[DFT-r2SCAN] interstitial boron at the (211) twin boundary in C11b MoSi2, one solute atom per 0.85 nm² (remark: not checked against measurements): ΔE_seg for the preferred segregation site, vs an interstitial site in bulk MoSi2 (<0 = bound) = -1.22 eV